crystal & system & functional & shortest adsorbate–surface C–Ru distance [angstrom] & shortest adsorbate–surface N–Ru distance [angstrom] & largest adsorption-induced change in C-C bond length [angstrom] & largest adsorption-induced change in C-N bond length [angstrom] & largest adsorption-induced change in C-H bond length [angstrom] \\
\hline
aniline adsorbed on clean Ru(10$\bar{1}$0) & coverage 1.09 per nm², intact & r²SCAN+rVV10 & 2.14 & 2.15 & 0.084 & 0.044 & 0.031 \\